DFT results

Task: estimate the PBEsol+DMFT result for rhombohedral Sr$_2$PtNiO$_6$ (R$\bar{3}$, no. 148).
Answer: largest screened d-shell local moment in the paramagnetic phase 0.255 μ_B and maximum short-time (τ = 0) d-shell moment 1.284 μ_B

Task: estimate the PBEsol+DMFT result for monoclinic Ni$_2$CuAuSe$_8$ (C2/m, no. 12).
Answer: largest screened d-shell local moment in the paramagnetic phase 0.151 μ_B, maximum short-time (τ = 0) d-shell moment 1.094 μ_B and mass enhancement factor 1.164